Q: What does DFT (r2SCAN) give for Ti₂V₄Mo₃C₉ (P6̄m2, no. 187)?
A: The formation enthalpy is -0.49 eV atom⁻¹.